Within ωB97M-V/SMD//B3LYP-D4 with no outer waters, the Au(C10H13N2O8)(OH)³⁻ ion in water solution (linear, singlet, ligand bound by 1 carboxyl O, protonated at amine N; ligand, in any protonation state: ethylenediaminetetraacetate) is found to have a Wiberg bond index between Au and the carboxyl O of the ligand of 0.33 and an Au–OH Wiberg bond index of 0.44.